HSE run on zinc-blende indium phosphide in F-43m, cubic, O replacing P neighboring a H interstitial, charge +1, spin 1/2, about C3v symmetry, nucleus: P with 4 In at 2.55 to 2.59 Å, 4.11 Å from the atom with the most spin, mean of 6 alike (remark: this charge is never the stable one; the isotropic part lacks core polarization) finished: weakest principal phosphorus-31 hyperfine coupling = 0.06 MHz, ³¹P A-tensor principal component of second-largest magnitude = -0.06 MHz, largest-magnitude principal value of the ³¹P hyperfine tensor = 8.70 MHz
HSE run on cubic gallium phosphide, Pt replacing Ga, charge -2, spin 1/2, about Cs symmetry, nucleus: P with 3 Ga at 2.31 to 2.32 Å and 1 Pt at 2.33 Å, 2.33 Å from the atom with the most spin (remark: the isotropic part lacks core polarization) finished: weakest principal phosphorus-31 hyperfine coupling = -5.28 MHz, ³¹P A-tensor principal component of second-largest magnitude = -18.4 MHz, largest-magnitude principal value of the ³¹P hyperfine tensor = -20.2 MHz